Computed values

Compound, Space group, System, Method, Remark, Result
Mg3CdTe4, P-43m, "Ta on Cd's site, an ordered alloy", DD-RSH-CAM, a charge may not be stable, highest stable charge state 3 e
luzonite Ga3AlAs4, P-43m, "Li dopant on a Ga site, ordered alloy", HSE06, -, highest stable charge state 0.00 e; minimum stable charge q_min -2 e
stibnite diantimony trisulfide, -, "C dopant on a S site, substitutional on Wyckoff letter c (multiplicity 4), antimony coordination number 3, mean neighbour distance 2.72 Å", DD-RSH-CAM, a further charge may be stable, highest stable charge state 6 e; minimum stable charge q_min -2 e
2H-molybdenum(IV) telluride, P6_3/mmc, Pt dopant on a Mo site, HSE06, -, highest stable charge state 1 e
GaAlSb2, P-4m2, "Cr on Al's site, an ordered alloy", HSE06, a charge may not be stable; this method missed its lab check, highest stable charge state 1 e; minimum stable charge q_min -2 e
B-diniobium pentoxide, -, Zn dopant on a Nb site, DD-RSH-CAM, a further charge may be stable, highest stable charge state 3 e; minimum stable charge q_min -3 e
sphalerite (zinc monosulfide), -, Pb dopant on a Zn site, r2SCAN with HSE06 band edges, a further charge may be stable, highest stable charge state 2 e; minimum stable charge q_min 0.00 e
InAl3P4, P-43m, "Zn interstitial, ordered alloy", r2SCAN with HSE06 band edges, a lower state may be missing; a further charge may be stable, highest stable charge state 2 e; minimum stable charge q_min 0.00 e